| Compound | Space group | System | Functional | Remark | Formation energy [eV/atom] | experiment |
|---|---|---|---|---|---|---|
| ordered Nb0.5Ta0.5Al3 | #12 | - | GGA-PBE | - | -0.38 | - |
| CuS (cupric sulfide) | #131 | - | GGA-PBE | - | -0.14 | CuS (covellite, P63/mmc): formation enthalpy = -53.1 kJ/mol (298.15 K) |
| SrAlSiH | #156 | - | SCAN | - | -0.53 | - |
| HfZr5C3N3 | #8 | - | WC | - | -1.65 | - |
| stishovite (silicon dioxide) | - | - | r²SCAN | doubtful: it includes the strain energy of another functional's geometry | -2.91 | formation enthalpy = -874.4 kJ/mol (stishovite, 298 K) |
| LiCNi3 | Pm-3m | - | PET-OMat-S (machine-learned potential) | - | -0.10 | - |
| In6TeSe2S3 | #8 | - | SevenNet-l3i5+D3(BJ) (machine-learned potential) | - | -0.50 | - |
| Fe7Ru | #187 | - | GGA-PBEsol | - | 0.00 | - |
| InGaAl2P4 | P3m1 | P3m1 order with 10% unlike pairs | GGA-PBEsol | - | -0.41 | - |
| MoReS2Se2 | #156 | - | MACE-MPA-0 (machine-learned potential) | doubtful: it includes the strain energy of another functional's geometry | -0.45 | - |
| Hf2ZrTi2N5 | Imm2 | - | DFT-LDA | doubtful: it includes the strain energy of another functional's geometry | -2.34 | - |
| Mn3SnN | #115 | - | LAK | doubtful: it includes the strain energy of another functional's geometry | -0.01 | - |
| KSc2AgSe4 | #10 | - | PET-MAD-S 1.6 (machine-learned potential) | - | -1.53 | - |
| NaBS2 | Pmc21 | - | GGA-PBEsol | doubtful: it includes the strain energy of another functional's geometry | -0.62 | - |
| MgSiN2 | P-6m2 | - | WC | doubtful: it includes the strain energy of another functional's geometry | -0.81 | - |
| ordered W0.5Mo0.5Si2 | #3 | - | LAK | - | -0.25 | - |
| Ag2Cu3NiSn2 | #6 | - | GGA-PBEsol | - | 0.00 | - |
| Sc2Bi2S3 | R-3m | - | rev-vdW-DF2 | - | -0.78 | - |
| La2TiRuO6 | #123 | - | r²SCAN | - | -2.93 | - |
| BaSnO3 | R-3c | - | GGA-PBE | doubtful: it includes the strain energy of another functional's geometry | -2.19 | - |
| W4SSe7 | Pm | - | r²SCAN+rVV10 | doubtful: it includes the strain energy of another functional's geometry | -0.64 | - |
| Mg7Ti | #225 | - | r²SCAN+rVV10 | doubtful: it includes the strain energy of another functional's geometry | 0.08 | - |
| ordered Ta0.25Nb0.75N | #166 | - | r²SCAN+SOC | doubtful: it includes the strain energy of another functional's geometry | -1.08 | - |
| Fe2OSe | #166 | - | vdW-DF | not the ground state | -0.48 | - |